Simulation summary

AsBrF6Hg (P1, triclinic)
functional: r2SCAN+rVV10
mean Bader basin volume (Hg): 21.2 Å³
mean Bader basin volume (As): 5.0 Å³
mean Bader basin volume (Br): 31.7 Å³
mean Bader basin volume (F): 14.2 Å³

AlPt7 (Fm-3m, cubic)
functional: DFT (r2SCAN)
energy of formation: -0.35 eV per atom

CuNbSe2 (P21/m, monoclinic)
functional: DFT (r2SCAN)
unscreened plasma energy of free electrons: 1.99 eV
least unscreened plasma energy over polarisations: 1.45 eV
lowest plasmon: 20.04 eV
sunlight absorbed by an opaque piece: 64 %
daylight through a 10 nm film: 43 %
width of hyperbolic range: 0.00 eV

Au4Ba2GeSi3 (P-4m2, tetragonal)
functional: DFT (r2SCAN)
absorption of a small sphere in water (400 to 700 nm): 22 μm²/μm³
absorption of a small sphere in water (700 to 1350 nm): 6.7 μm²/μm³